Computed values

Lu4AgHg3 (I4/mmm) | r2SCAN+rVV10 | net moment: 0.00 μB/atom
HfTiInN (P-3m1) | HSE06 | computed band gap: 0.00 eV
Pu2Ga (P63/mmc) | r2SCAN | bulk modulus: 57 GPa
YCu4Be (P-6m2) | r2SCAN | net moment: 0.00 μB/atom
Y2Mo3Ge4 (P21/c), (11-1) surface | r2SCAN | surface energy: 1.66 J/m2
Hf2Mn3Ge (P6_3/mmc) | r2SCAN | energy of formation: -0.36 eV/atom
LaWO4Cl (Pnma) | harmonic phonons in HSE06 (as a correction to r2SCAN's) | highest phonon at Γ without the LO shift by HSE06: 1010 cm⁻¹ | most imaginary phonon (negative, or 0 if there is none) by HSE06: -72 cm⁻¹ | lowest optical phonon at Γ (negative if imaginary) by HSE06: -16 cm⁻¹ | lowest phonon among the waves that double the cell (negative if imaginary) by HSE06: -72 cm⁻¹ | top of the phonon spectrum by HSE06: 1026 cm⁻¹
CaCuGe2 (Cmcm), (100) surface | r2SCAN | surface energy: 0.93 J/m2
V7O13 (P-1) | r2SCAN+U | density: 4.66 g/cm³ | energy above competing phases: 4 meV/atom | states at Fermi level: 0.08 per eV per atom
Na3Ba2Cu2 (R-3m) | rev-vdW-DF2 | net moment: 0.00 μB/atom
cesium lead bromide (Pnma) | HSE06+D3 | net moment: 0.00 μB/atom
La2SnO (Cmcm), temperature: 300 | r2SCAN | share of the heat-carrying phonons' scattering that is by four-phonon collisions at 300 K by the Boltzmann equation in r2SCAN: 10.7 % | free path beyond which half of the heat is carried at 300 K by the Boltzmann equation in r2SCAN: 22.6 nm
SiSeS (P2_1/c) | self-consistent phonons (a learned potential corrected by r2SCAN+rVV10, on DFT's structure as the potential relaxed it when warm) | vibrational free energy at 300 K by SCPH in a potential corrected to r2SCAN: 3.2 meV per atom | volume at 300 K by SCPH in a potential corrected to r2SCAN: 25.44 Å³ per atom | anharmonicity σ at 300 K by SCPH in a potential corrected to r2SCAN+rVV10: 0.194
beta-MoB2 (R-3m), (10-17) surface | r2SCAN+rVV10 | surface energy: 3.23 J/m2
La2NiRhO6 (10-2) surface (P2_1/c) | r2SCAN | surface energy: 1.38 J/m2
Cu2Ga2Te3S (C2), temperature: 300 | PBEsol | lattice thermal conductivity along c at 300 K by the Boltzmann equation in PBEsol: 8.11 W/(m K)
CaTi2SnO6 (Amm2) | HSE06 | computed band gap: 2.87 eV
YAgSn (P6_3mc) | r2SCAN | phonon-limited resistivity at 300 K: 32.2 μΩ cm
RbAgPS3 (P2_1/c) | r2SCAN | density: 3.31 g/cm³ | energy above competing phases: -21 meV/atom | cohesive energy: 3.36 eV/atom
tribarium silicate (I4/mcm) | r2SCAN with independent particles and HSE06's gap | Abbe number: 46.9 | spread of the onset of absorption between polarisations: 0.13 eV | electronic permittivity by independent particles: 3.40 | limiting solar efficiency of a film 500 nm thick: 0.0 % | absorption coefficient at 589 nm: 0.00 per μm
Nb6Mo5Ru (Immm) | r2SCAN | energy of formation: -0.19 eV/atom
Sc2OsPb (P4/mmm) | r2SCAN+rVV10 (remark: with spin-orbit coupling) | energy above competing phases: 39 meV/atom
Hg2GeSiP4 (I-4) | an optimally tuned hybrid (PBE-based, with a spin-orbit correction) | computed excess of the least direct gap over the band gap, by the optimally tuned hybrid: 0.00 eV
La3GaO6 (Cmc2_1) | r2SCAN | lattice thermal conductivity along a at 300 K by the Boltzmann equation in r2SCAN: 2.97 W/(m K) | lattice thermal conductivity along b at 300 K by the Boltzmann equation in r2SCAN: 2.54 W/(m K) | lattice thermal conductivity along c at 300 K by the Boltzmann equation in r2SCAN: 4.19 W/(m K) | free path beyond which half of the heat is carried at 300 K by the Boltzmann equation in r2SCAN: 45.7 nm | mean lattice thermal conductivity with one isotope of each element at 300 K by the Boltzmann equation in r2SCAN: 3.23 W/(m K) | share of the heat-carrying phonons' scattering that is by four-phonon collisions at 300 K by the Boltzmann equation in r2SCAN: 6.0 %